transition-state theory on rev-vdW-DF2//r²SCAN+rVV10 predicts that trimethylaluminium adsorbed on a full inhibitor layer of acetic acid (bound by AcOH + OH* → C2H3O2* + H2O; 3.4 per nm²), less one molecule per cell, on amorphous SiO$_{2}$ surface bearing 4.1 OH groups per nm² (surface cell area 1.45 nm², p = 10 Pa) (remark: not checked against measurements; one patch of a glass that a learned potential made; the slab has a lower form; with estimated vibrations) has a log10 θ$_{eq}$ of the intact molecule at 250 °C, neglecting reactions of -5.1.